Fe5Co4Pt [P4/mmm]; GGA-PBE; formation energy: -0.1 eV per atom
CaMn3Zr4O12 [Im-3]; PBE+U; formation energy: -3.2 eV per atom
InHf5N6 [C2/m]; GGA-PBEsol; formation energy: -1.5 eV per atom
TiSnPb2O6 [P4mm]; SevenNet-l3i5+D3(BJ) (machine-learned potential); formation energy: -1.9 eV per atom
CdHg3S2Se2 [P3m1]; SCAN (remark: doubtful: it includes the strain energy of another functional's geometry); formation energy: -0.3 eV per atom
AlGaIn2O6 [P-6m2]; r²SCAN (remark: doubtful: it includes the strain energy of another functional's geometry); formation energy: -2.2 eV per atom
SnBiScTe4, sheet; GGA-PBE; formation energy: -0.6 eV per atom
PtCr2Se2Te4 [P3m1]; rev-vdW-DF2; formation energy: -0.3 eV per atom
NbAs [Fm-3m]; GGA-PBE; formation energy: -0.2 eV per atom
Hf2ScKO6 [I-42m]; GGA-PBEsol; formation energy: -3.2 eV per atom
HfMoS4 [P-6m2]; LDA (remark: doubtful: it includes the strain energy of another functional's geometry); formation energy: -1.2 eV per atom
Pt2Ir2Mo3W [Pmm2]; PET-OMat-S (machine-learned potential); formation energy: -0.3 eV per atom